compound	space group	case	functional	remark	γ_surf [J/m2]	lab value
hcp Pd	P6₃/mmc	(101̄0)-oriented surface, 14.1 Å film	LDA	doubtful: it includes the strain energy of another functional's geometry	1.91	Pd (fcc, Fm-3m): mean surface energy = 2.1 J/m²
ordered NaCl₀.₅Br₀.₅	R3̄m	(112̄0)-oriented surface, 8.0 Å film	PBE+D4	doubtful: it includes the strain energy of another functional's geometry	0.41	-